DFT results

CoSi2(111) (bare, Si-Co-Si termination), I atom (in I2Si; bonded to Si) of reacted SiI4 (split into I2Si (on Co and Si) and 2 × I (on Co and Si)), adsorbate coverage of 0.91 per nm² by r²SCAN+rVV10 (remark: other products may be lower) => I–Si bond length 2.46 Å, Δz above the uppermost heavy atom of the adsorbate-free surface 3.7 Å